Computed values

Q: What does r2SCAN meta-GGA give for a Ga atom (neighbours O at 1.81, 1.82, 1.84 and 1.90 Å; nearest metal Ga at 3.08 Å) in amorphous InGaZnO4 of low density (4.75 g/cm³) (defect-free, quenched sample 8) (remark: not checked against measurements; a learned potential made the glass)?
A: The initial-state ΔBE(Ga 1s) vs. the Ga mean in the defect-free film is -0.42 eV.